- Ca2TiO4 (space group I4/mmm): DFT (r2SCAN) theoretical energy band gap 2.4 eV
- TlTeS (space group P1): hybrid DFT (HSE06) theoretical energy band gap 1.7 eV
- Ta$_{5}$VC$_{3}$ (space group P3m1): PBEsol+DMFT theoretical energy band gap 0.0 eV
- Ag2Al2S3O (space group Pc): evGW0@PBEsol theoretical energy band gap 2.7 eV
- HfMoS$_{3}$Te (space group P3m1): MS2 theoretical energy band gap 0.0 eV
- InGa$_{2}$Al$_{3}$P$_{6}$ (space group P$\bar{4}$m2): sX-LDA theoretical energy band gap 1.8 eV
- L10 NiFe (space group P4/mmm): MS1 theoretical energy band gap 0.0 eV
- LaNiSb$_{2}$ (space group P4/nmm), (110) biaxial strain, ε$_{∥}$ = +1%, ε$_{⊥}$ = 0: PBEsol+DMFT theoretical energy band gap 0.0 eV
- GaInAsBi (space group P3m1), at the lattice parameters of GaInAsSb: DFT (PBEsol) theoretical energy band gap 0.0 eV
- Pb$_{2}$MgSnTe$_{4}$ (space group P4mm), at the lattice parameters of Pb$_{2}$CdSnTe$_{4}$: TPSS theoretical energy band gap 0.4 eV
- KAlPH (space group P6$_{3}$mc): DFT (PBEsol) theoretical energy band gap 2.2 eV
- ScTlSnBr$_{6}$ (space group P312), uniaxial strain ε = +0.75% along [1$\bar{1}$00]: r2SCAN+rVV10 theoretical energy band gap 2.6 eV
- SrCaZn$_{2}$Cl$_{8}$ (space group I$\bar{4}$): DD-PBE0 theoretical energy band gap 7.4 eV
- A15 V$_{3}$Au (space group Pm$\bar{3}$n), -2.4% (001) biaxial strain: r2SCAN+SOC theoretical energy band gap 0.0 eV [measured: unstrained V3Au (A15, Pm-3n): band gap = 0 eV (a metal, no gap)]
- Mg$_{2}$Zn$_{3}$S$_{2}$SeTe$_{2}$ (space group Cm): v2-sregTM theoretical energy band gap 1.6 eV
- SrCuAgPbSSe3 (space group P1): hybrid DFT (HSE06) theoretical energy band gap 0.6 eV
- A15 Mo$_{3}$Ir: HSE12 theoretical energy band gap 0.0 eV [measured: band gap = 0 eV (a metal, no gap)]
- FrBe$_{2}$BO$_{3}$F$_{2}$ (space group R32): hybrid DFT (HSE06) theoretical energy band gap 7.3 eV
- ZnAsP (space group Cm), at the lattice parameters of HgAsP: HISS theoretical energy band gap 0.6 eV
- BS (space group P$\bar{3}$m1), at the lattice parameters of BSe: PBEsol+D3(BJ) theoretical energy band gap 1.4 eV [measured: BS (rhombohedral (r-BS), R-3m): optical gap = 3.1 eV (powder, absorption onset at 400 nm, p-type, UV-vis absorption)]
- HfZrO (space group P3m1), +3.6% shear strain between [0001] and [1-100]: hybrid DFT (HSE06) theoretical energy band gap 0.0 eV
- CrPb$_{3}$SeTe$_{3}$ (space group R3m): PBEsol+SOC theoretical energy band gap 0.0 eV
- TaO (space group R-3m), at 8 GPa: DFT (LDA) theoretical energy band gap 0.0 eV
- chalcopyrite CuGaTe$_{2}$, uniaxial strain ε = +3% along [100]: HISS+SOC theoretical energy band gap 1.5 eV [measured: unstrained CuGaTe2 (chalcopyrite, I-42d): band gap = 1.23 eV]
- Rb3CdH5 (space group I4/mcm), +1.6% biaxial strain in the (001) plane: hybrid DFT (HSE06) theoretical energy band gap 4.2 eV
- RbK2ReO4 (space group #82), +0.8% biaxial strain in the (001) plane: r2SCAN+rVV10 theoretical energy band gap 2.5 eV
- K$_{4}$H$_{2}$ClBr (space group P2/m), at 8 GPa: GW (G₀W₀@r2SCAN) theoretical energy band gap 7.3 eV
- Ga2Se2Te (space group R-3m), on the lattice of Sb2Se2Te: hybrid DFT (HSE06) theoretical energy band gap 0.0 eV
- CsSbCl$_{6}$ (space group R$\bar{3}$): HISS theoretical energy band gap 4.3 eV
- VRu$_{2}$Zn (space group P4/mmm), uniaxial strain ε = -1% along [110]: DFT (PBEsol) theoretical energy band gap 0.0 eV
- La$_{2}$PdCuGe$_{2}$ (space group P$\bar{6}$m2), uniaxial strain ε = +0.8% along [1$\bar{1}$00]: DFT (r2SCAN) theoretical energy band gap 0.0 eV
- Cs$_{2}$RbGaF$_{6}$ (space group R$\bar{3}$): DD-r2SCANH theoretical energy band gap 11.9 eV